Computed values

InLa2Pd2 [#127], substitutional Ag on the Pd site, 1 in 12; PBEsol; substitution energy: 1.04 eV